Calculated properties

compound & space group & system & theory & remark & result \\
\hline
beta-Ga2O3 & C2/m & Be on Ga's site next to Ti on Ga's site, charge +1, spin 1/2, on the Ga site with 4 O at a mean 1.84 Å and the Ga site with 6 O at a mean 2.00 Å, about Cs symmetry & DD-PBE0 on HSE06 geometries & - & N↑ − N↓ summed over all Be atoms -0.01 electrons; N↑ − N↓ summed over all Ga atoms -0.01 electrons; N↑ − N↓ summed over all O atoms 1.02 electrons; N↑ − N↓ summed over all Ti atoms 0.00 electrons \\
GaN & - & P–Be complex (P$_{N}$–Be$_{i}$), +1 charge state, S = 1/2, symmetry close to Cs & DD-PBE0 on HSE06 geometries & this charge is never the stable one & N↑ − N↓ summed over all Be atoms 0.34 electrons; N↑ − N↓ summed over all Ga atoms 0.26 electrons; N↑ − N↓ summed over all N atoms 0.36 electrons; N↑ − N↓ summed over all P atoms 0.04 electrons \\